With HSE, we obtain for Er on Hf's site in HfZrO4 (space group P-1) (an ordered alloy) (remark: the host's gap may be too narrow; not checked against measurements; 4f levels left out) a transition level above valence band (+1/-1) of 0.86 eV and a transition level below conduction band (+1/-1) of 4.59 eV. Calculations on an As_O center in m-ZrO2 (charge +2, spin 1/2, on the O site with 3 Zr at a mean 2.09 Å, about C1 symmetry, nucleus: O with 4 Zr at 2.14 to 2.31 Å, 2.81 Å from the atom with the most spin) with r²SCAN on HSE06 geometries (remark: this charge is never the stable one; in a test radical the isotropic part was over 25% off the all-electron value) yield an isotropic ¹⁷O hyperfine coupling a of -20.4 MHz and an axial ¹⁷O hyperfine coupling b (A∥ = a + 2b) of -6.33 MHz. With optB88-vdW//rev-vdW-DF2, we obtain for dissociation of adsorbed Al(C2H5)I2 into Al(C2H5)I* and I* on Al-terminated Al3Ti(110) (remark: this method puts whole depositions too far uphill) a reaction energy (each species adsorbed separately) of 0.04 eV. Calculations on the reaction BH3(g) + H* → BH2* + H2(g) (exchange with a surface group; the two bonds swap partners) at a surface Si atom on H-covered Si(001)-2×1, strained by +3.0% in its plane (2.51 nm² cell) with HSE06-D3(BJ)//r²SCAN+rVV10 (remark: not checked against measurements) yield an adsorption energy before reaction (negative if bound) of -0.93 eV, a reaction energy (from the separated reactants to the separated products) of -0.13 eV, a reaction energy (from the separated reactants to the adsorbed products, before desorption) of -0.19 eV and a desorption energy of the gaseous product of 0.07 eV. With RPBE, we obtain for Cr on Ni's site in NiAl (space group Pm-3m) a local magnetic moment of the Cr defect atom along the cell's of 2.56 μB. Calculations on nitrogen substituting for oxygen in amorphous indium gallium zinc oxide (In:Ga:Zn = 3:1:1) (oxygen position formerly bound to one zinc (2.07 Å) and three indium atoms (2.12, 2.16, 2.22 Å)) with r²SCAN (remark: a learned potential made the glass; not checked against measurements, and a related check on crystals missed; the RPA puts such levels lower in energy; one site in one model) yield a transition level below conduction band (+1/-1) of 0.64 eV. Calculations on an N atom (bonded to 2 H and C, and to Ir of the surface) of intact adsorbed aniline on bare Ir(111) surface (adsorbed at an areal density of 0.98/nm²) with r²SCAN ΔSCF on r²SCAN+rVV10 geometries (remark: not checked against measurements) yield a core-level N 1s binding-energy shift (relative to N bonded to 2 H and C in gaseous aniline, after adding the adsorbate-free surface's work function) of 0.60 eV, an initial-state part of the N 1s shift (relative to N bonded to 2 H and C in gaseous aniline, after adding the adsorbate-free surface's work function) of 3.52 eV and a final-state (screening) part of the N 1s shift (relative to N bonded to 2 H and C in gaseous aniline, after adding the adsorbate-free surface's work function) of -2.92 eV. Calculations on the reaction Ru(dmbd)* + O* → Ru* + CH3C(CH2)C(CH2)(CH3)O* on Ru(10-11) (dmbd: 2,3-dimethylbutadiene) with harmonic transition-state theory on RPBE//rev-vdW-DF2 (remark: the saddle is only one stage's, and another may be higher; DFT didn't follow the whole path) yield a log10 of the forward rate constant in s⁻¹ (200 °C, per site at unit coverages) of -18.2, a log10 of the forward rate constant in s⁻¹ (300 °C, per site at unit coverages) of -13.0, a log10 of the forward rate constant in s⁻¹ (400 °C, per site at unit coverages) of -9.3 and a log10 of the backward rate constant in s⁻¹ (300 °C, per site at unit coverages) of -2.4. Calculations on a S_O center in monoclinic HfO2 (space group P21/c, no. 14) (at the O site with 3 Hf neighbors (average distance 2.08 Å), spin moment 1 μB in the +3 charge state and 0 μB in the +2 charge state) with DD-r²SCAN (remark: it has rearranged away from the named sites; one charge is never the lowest (negative U); such values missed their lab check) yield a relaxation energy (charge +3, from the geometry of charge +2) of 1.22 eV, a Huang Rhys factor (charge +3, from the geometry of charge +2) of 29, an effective phonon energy (charge +3, along the +3/+2 configuration coordinate) of 36 meV, a relaxation energy (charge +2, from the geometry of charge +3) of 1.62 eV, a Huang Rhys factor (charge +2, from the geometry of charge +3) of 50 and an effective phonon energy (charge +2, along the +3/+2 configuration coordinate) of 29 meV. With CCSD(T)//ωB97X-D3(BJ), we obtain for dissociative ionization of gaseous ZrCl(OH)2 into Zr(OH)2 + Cl⁺ + 2 e⁻ by electron impact (remark: not checked against measurements; a ground state's spin is unsure) a thermochemical threshold energy at 0 K of 18.38 eV. With r²SCAN, we obtain for a Ga atom (bonded to 5 O at 1.84 to 2.01 Å) in a-InGaZnO (In:Ga:Zn = 1:1:4) (quenched sample no. 2, free of defects) (remark: such values missed their lab check; a learned potential made the glass) a quadrupole coupling C_Q of ⁷¹Ga of 18.3 MHz and a field-gradient asymmetry η of 0.39. Calculations on a Fe_i center in α-Al2O3 (charge +1, spin 3/2, about Ci symmetry, nucleus: O with 4 Al at 1.88 to 2.04 Å and 1 Fe at 2.06 Å, 2.06 Å from the atom with the most spin, mean of 4 alike) with HSE yield an isotropic ¹⁷O hyperfine coupling a of -12.9 MHz, an axial ¹⁷O hyperfine coupling b (A∥ = a + 2b) of -2.36 MHz, a quadrupole coupling eQVzz/h of ¹⁷O of 1.60 MHz, a field-gradient asymmetry η of 0.45, a net spin on the atom (in its Voronoi cell) of 0.042 electrons and a net s spin on the atom (in its PAW sphere) of 0.004 electrons. Calculations on the reaction Zr* + F* + Htfac(g) → Zr(tfac)* + HF(g) (tfac = trifluoroacetylacetonate) at a top Zr atom (originally bonded to 6 F) on β-ZrF4(100) surface (1.54 nm² surface cell) with RPBE//r²SCAN+rVV10 (remark: not checked against measurements) yield a reaction energy of the ligand's uptake of 0.28 eV. With r²SCAN with HSE06 band edges, we obtain for a Zr_Al center in CuAu-ordered Ga0.5Al0.5As (ordered alloy, under the most favorable growth conditions for the defect, Δμ_Zr = -1.85 eV and Δμ_Al = -0.42 eV relative to the elemental phases) (remark: not checked against measurements) a formation energy with Fermi level at valence band top (charge +1) of 1.31 eV, a formation energy with Fermi level at valence band top (charge 0) of 2.55 eV, a formation energy with Fermi level at valence band top (charge -1) of 4.44 eV, a formation energy with Fermi level at valence band top (charge -2) of 7.10 eV and a formation energy with Fermi level in mid gap of 2.24 eV. With HISS, we obtain for a C_O center in quartz (SiO2) (space group P3221, no. 154) (M_tot = 1 μ_B at q = +1, M_tot = 2 μ_B at q = 0, metastable state at q = 0) (remark: one charge is never the lowest (negative U)) a mass-weighted displacement ΔQ between the charge states (+1/0) of 11.56 amu^½ Å and a largest displacement of an atom between the charge states (+1/0) of 0.85 Å. With r²SCAN+rVV10, we obtain for single Hf atom on suspended single-layer 1H-MoSe2 with one V_Se in the top face (adatom arriving from the upper side, at its relaxed position) a Bader charge of Hf of 1.27 e, a Hirshfeld moment of Hf of 0.00 μB, a net spin moment of 0 μB and a shortest Hf-Mo distance of 2.69 Å. With HSE06 on r²SCAN geometries, we obtain for an O atom (bonded to 1 In, 1 Ga and 2 Zn; 3.72 Å from the defect) at interstitial H (charge -1; as a hydroxyl; nearest metals Zn at 2.3 Å, Ga at 2.4 Å, Zn at 2.6 Å, Ga at 2.7 Å and Zn at 2.7 Å) in InGaZnO4 in the amorphous phase (remark: such values missed their lab check; a learned potential made the glass; the structure isn't a minimum in HSE06; it may ionize in a larger cell; metals trap two of the electrons, and in HSE06 such forms are almost never as stable as charge +1; includes a lasting rearrangement of the glass) a quadrupole coupling C_Q of ¹⁷O of 1.95 MHz. Calculations on an O atom (neighbours Ga at 1.88 Å (which has 4 O), Zn at 2.01 Å (4 O), Zn at 2.06 Å (4 O), Zn at 2.17 Å (4 O)) in gallium zinc oxide (amorphous, 1 Ga per 5 Zn) (quenched sample no. 1, free of defects) with HSE06 ΔSCF on r²SCAN geometries (remark: not checked against measurements; a learned potential made the glass) yield a core-level O 1s binding-energy shift (relative to its element's mean in the defect-free film) of -0.01 eV. Calculations on the gas-phase dissociative ionization e⁻ + FeI(CO)2 → Fe(CO)2 + I⁺ + 2 e⁻ with r²SCAN-D4//ωB97X-D3(BJ) (remark: not checked against measurements; the double hybrid and the other functionals disagree; includes a large, rough spin-orbit shift) yield a thermochemical threshold energy at 0 K of 13.57 eV. With r²SCAN-D4//ωB97X-D3(BJ), we obtain for dissociative ionization of gaseous MnBr2 into MnBr + Br⁺ + 2 e⁻ by electron impact (remark: not checked against measurements) a thermochemical threshold energy at 0 K of 15.75 eV. Calculations on gaseous BMe2(NH2) (name: aminodimethylborane) with PBE0-D3(BJ)//ωB97X-D3(BJ) yield a vertical ionization energy of 10.33 eV. Calculations on Hf(OEt)4 adsorbed on Si0.5Ge0.5(100)-(2×1), with one H on each dimer atom (adsorbed without dissociation, 0.41/nm²) with r²SCAN+rVV10 (remark: one random arrangement of the alloy; at best metastable, as a reacted form is lower in r2SCAN+rVV10) yield a deformation energy of the surface of 0.02 eV, a deformation energy of the adsorbate of 0.06 eV, an interaction energy of the deformed adsorbate and surface of -0.79 eV and a nonlocal dispersion term of the adsorption energy of -0.56 eV. Calculations on a Ti_i center in beta-Si3N4 (space group P63/m, no. 176) (total magnetic moment 3 μB for q = +1 and 2 μB for q = 0) with HISS (remark: one charge is never the lowest (negative U); the carrier changes its orbital on the way; from an extrapolated curve; such barriers missed their lab check, and real ones can be far lower) yield a classical capture barrier from the configuration-coordinate curves (electron capture at charge +1) of 0.00 eV. With HSE06 on r²SCAN geometries, we obtain for an O atom (neighbours In at 2.18 Å (which has 5 O), In at 2.19 Å (6 O), In at 2.25 Å (5 O), In at 2.42 Å (6 O); 3.49 Å from the defect) at an O vacancy (charge +1; the missing O was bonded to 1 In and 2 Zn; nearest metals Zn at 1.8 Å, In at 2.0 Å, Zn at 2.3 Å, In at 3.1 Å and In at 3.6 Å) in indium zinc oxide (amorphous, 5 In per 1 Zn) (remark: not checked against measurements; a learned potential made the glass; it may ionize in a larger cell; this form is never the stable one in HSE06) an isotropic ¹⁷O hyperfine coupling of -36.5 MHz, a principal ¹⁷O hyperfine value (smallest in size) of -26.8 MHz, a principal ¹⁷O hyperfine value (middle in size) of -26.8 MHz and a principal ¹⁷O hyperfine value (largest in size) of -55.9 MHz. Calculations on gaseous HfF4(NH3) (name: amminetetrafluorohafnium) with CCSD(T)//ωB97X-D3(BJ) (remark: not checked against measurements; the ion is at best metastable; a dipole-bound anion wouldn't show in this basis) yield an adiabatic electron affinity (the anion is in loosely held pieces) of -0.37 eV. With r²SCAN+rVV10, we obtain for a shorted capacitor of tetragonal (P4mm) BaTiO3 (001) between Al(001) electrodes (16 cation planes thick, ending in TiO2 below and BaO above, fcc Al strained to fit the film, abrupt single-domain model, polarized toward the top interface, polarity named as it started) (remark: not checked against measurements; the film lost most of its polarization as it relaxed; an electrode reconstructed; carriers spilled into the film in r2SCAN+rVV10, so barriers and fields reflect a pinned band edge, not the interface; rough, as the potential in the film isn't linear) an out-of-plane electric field in the film (negative if it opposes the polarization) of -1.3 MV/cm. With HSE06 on r²SCAN geometries, we obtain for an H atom (of a hydroxyl; nearest O at 0.981 and 1.98 Å; its O has Ga at 2.03 Å (which has 5 O), Ga at 2.05 Å (5 O), Zn at 2.22 Å (5 O)) at interstitial H (charge +1; as a hydroxyl; nearest metals Ga at 2.4 Å, Ga at 2.4 Å, Zn at 2.4 Å, Ga at 2.7 Å and Zn at 2.9 Å) in a-InGaZnO (In:Ga:Zn = 1:2:1) (remark: such values missed their lab check, which had only other elements; a learned potential made the glass) a quadrupole coupling C_Q of ²H of 0.246 MHz and a field-gradient asymmetry η of 0.03. Calculations on 3C-SiC (F-43m) with N on 3.7% of the C sites (1.8×10²¹ cm⁻³) (periodic array of neutral dopants, at the undoped r2SCAN lattice, no spin-orbit coupling) with TASK on r²SCAN geometries (remark: not checked against measurements) yield a shift of the valence band edge on doping (aligned at the host's cores) of -0.082 eV, a spectral weight kept by the valence band edge of 96 %, a share of the valence band edge on N of 0.8 %, a shift of the conduction band edge on doping (aligned at the host's cores) of -0.117 eV, a spectral weight kept by the conduction band edge of 99 % and a share of the conduction band edge on N of 1.6 %. With HSE06-D3(BJ)//r²SCAN+rVV10, we obtain for the etch step *Ga + *AsH2 + HCl(g) → *Ga-Cl + AsH3(g) (HCl turning AsH2 into AsH3; once the site has reacted with 1 HCl) on GaAs(110), with one OH on each top Ga and one H on each top As (1.35 nm² surface cell) (remark: not checked against measurements; a surface atom is also pulled from its site; the surface is metastable, as it has a lower form) a reaction energy (from the separated reactants to the separated products) of 0.41 eV and a reaction energy (from the separated reactants to the adsorbed products, before desorption) of 0.15 eV. With r²SCAN, we obtain for Mo substituting for Cu in amorphous Cu50Ta50 (averaged over sites) (remark: this method missed its lab check; a learned potential made the glass; only 1 site gave a value; sites were chosen for an easy hop of the host's atom) an activation energy of the vacancy hop relative to Cu's own (barrier difference less binding) of 0.07 eV. With optB86b-vdW on r²SCAN geometries, we obtain for vacancy-mediated migration of Cu in NbN (space group P-6m2, no. 187) (replacing nitrogen, with a nitrogen-site vacancy as its partner) (remark: the same calculation in r2SCAN missed its lab check) an activation energy of diffusion at a fixed vacancy concentration of 1.95 eV. Calculations on an O atom (bonded to 3 In and 1 Zn; 2.67 Å from the defect) at an O vacancy holding one H (charge +1; as H on metal; the missing O was bonded to 1 In and 3 Zn; nearest metals Zn at 1.8 Å, In at 2.1 Å, Zn at 2.4 Å, Zn at 2.4 Å and In at 3.6 Å) in a-InGaZnO (In:Ga:Zn = 5:1:6) with r²SCAN (remark: such values missed their lab check; a learned potential made the glass; the sign means little, as η is near 1) yield a quadrupole coupling C_Q of ¹⁷O of -1.29 MHz and a field-gradient asymmetry η of 0.95.